DFT results

Formula, Space group, Case, Functional, Remark, Result
"hydroxylated α-Al2O3(0001), with 15.3 bridging OH per nm²", -, "band of the bend of OH bonded to two Al and Hf (the higher in wavenumber of 2 such; 2 modes per cell) at the reacting site before the step O-H* + O-Hf(OH)3* → (O)2Hf(OH)2* + H2O (earlier: HfCl4 binds at O-H and loses Cl as HCl, then H2O replaces the grafted group's Cl with OH, releasing HCl (three times)), 1.4 nm² cell", rev-vdW-DF2, such values missed their lab check in r2SCAN+rVV10, intensity-weighted average harmonic wavenumber 1075 cm⁻¹
bare Mo(110), -, "band of the antisymmetric deformation of CH3 bonded to Mo and Si (mixed with the umbrella of CH3 bonded to Mo and Si; the lower in wavenumber of 2 such; 2 modes per cell) at the reacting site before the step F* + SiMe3* → SiMe3F (earlier: SiMe3F dissociates at its bond to F), 1.1 nm² cell", rev-vdW-DF2, such values missed their lab check in r2SCAN+rVV10, intensity-weighted average harmonic wavenumber 1271 cm⁻¹
HfO2, Pca21, "Mg on Hf's site next to Si on Hf's site, charge -2, C1 symmetry, local vibrational mode: the highest of 2, mainly a stretch of O-Si", r²SCAN, "its lab check passed, but had no case like this; the structure may be metastable in r2SCAN", harm. freq. 843 cm⁻¹; harmonic frequency with the defect's ²⁸Si replaced by ³⁰Si 838 cm⁻¹; harmonic vibrational frequency with ¹⁸O substituted for ¹⁶O at an O site 1.68 Å from the defect Si atom 812 cm⁻¹
bare monoclinic WO3(001), -, "band of the symmetric Mo-O stretch of O bonded to Mo and W (one mode per cell) at the reacting site after the step MoO2Cl2 → MoO2Cl* + Cl*, 1.1 nm² cell", rev-vdW-DF2, such values missed their lab check in r2SCAN+rVV10; the product may have lower forms, harm. freq. 912 cm⁻¹